gas-phase reaction Al(C2H5)2Cl → Al(C2H5)(CH2)Cl + CH3
functional: ωB97M-V//PBE0-D3(BJ)
remark: not checked against measurements
reaction enthalpy at 298 K: 347.3 kJ mol⁻¹

gas-phase reaction Ti(NMe2)3(OEt) → Ti(NMe2)3(OH) + C2H4
functional: ωB97M(2)//PBE0-D3(BJ)
remark: not checked against measurements
reaction enthalpy at 298 K: 68.4 kJ mol⁻¹

RuO4 + SiH2Cl2 → RuO3(SiH2ClO)Cl (addition, gas phase)
functional: PBE0-D3(BJ)//ωB97X-D3(BJ)
remark: not checked against measurements; a species has a lower, rearranged form
enthalpy of reaction at 298 K: 89.8 kJ mol⁻¹

gas-phase reaction Rh(CH2CHCH2)3 + SiH3N(CH3)2 → Rh(CH2CHCH2)2(N(CH3)2) + SiH3CH2CHCH2
functional: ωB97M-V//ωB97X-D3(BJ)
remark: not checked against measurements
enthalpy of reaction at 298 K: 130.4 kJ mol⁻¹
reaction Gibbs energy ΔrG at 100 °C and 1 bar: 123.3 kJ mol⁻¹
reaction Gibbs energy ΔrG at 200 °C and 1 bar: 121.9 kJ mol⁻¹
reaction Gibbs energy ΔrG at 300 °C and 1 bar: 120.5 kJ mol⁻¹
reaction Gibbs energy ΔrG at 400 °C and 1 bar: 119.3 kJ mol⁻¹

the gas-phase ligand exchange Ni(EtCp)2 + AlH3 → NiH(EtCp) + AlH2(EtCp)
functional: ωB97M-V//ωB97X-D3(BJ)
remark: not checked against measurements
enthalpy of reaction at 298 K: 78.8 kJ mol⁻¹
reaction Gibbs energy ΔrG at 100 °C and 1 bar: 60.2 kJ mol⁻¹
reaction Gibbs energy ΔrG at 200 °C and 1 bar: 54.4 kJ mol⁻¹
reaction Gibbs energy ΔrG at 300 °C and 1 bar: 48.6 kJ mol⁻¹
reaction Gibbs energy ΔrG at 400 °C and 1 bar: 42.6 kJ mol⁻¹

gas-phase reaction TiCl3(OEt) → TiCl3(OH) + C2H4
functional: ωB97M(2)//PBE0-D3(BJ)
remark: not checked against measurements
reaction enthalpy at 298 K: 88.0 kJ mol⁻¹

gas-phase reaction ZnMe(NHMe) → ZnHMe + HN=CH2
functional: ωB97M(2)//PBE0-D3(BJ)
remark: not checked against measurements
reaction enthalpy at 298 K: 120.1 kJ mol⁻¹

homogeneous gas reaction in which MoCl4 and Al(CH3)3 swap ligands to yield Mo(CH3)Cl3 and Al(CH3)2Cl
functional: PBE0-D3(BJ)//ωB97X-D3(BJ)
remark: not checked against measurements
enthalpy of reaction at 298 K: -61.5 kJ mol⁻¹

gas-phase reaction CF3CHCHC(CF3)O → CF2CHCHC(CF3)O + F
functional: r²SCAN+rVV10//PBE0-D3(BJ)
remark: not checked against measurements
reaction enthalpy at 298 K: 413.4 kJ mol⁻¹

the gas-phase reaction Hf(CH3O)3Cp + Si(NH2)4 → Hf(CH3O)3(NH2) + Si(NH2)3(cyclo[CHCHCHCHCH]), second reactant: a molecular model of an amino group; surface modeled: silicon nitride
functional: r²SCAN-D4//ωB97X-D3(BJ)
remark: not checked against measurements
enthalpy of reaction at 298 K: 126.1 kJ mol⁻¹

gas-phase reaction SiI3N(CH3)2 → SiI3NCH3 + CH3
functional: RPBE//PBE0-D3(BJ)
remark: not checked against measurements; a structure keeps a stray imaginary mode
reaction enthalpy at 298 K: 293.5 kJ mol⁻¹

homogeneous gas reaction in which Co(CH2CHCH2)(CO)3 and Al(CH3)2Cl swap ligands to yield CoCl(CO)3 and Al(CH2CHCH2)(CH3)2
functional: r²SCAN-D4//ωB97X-D3(BJ)
remark: not checked against measurements
enthalpy of reaction at 298 K: 147.6 kJ mol⁻¹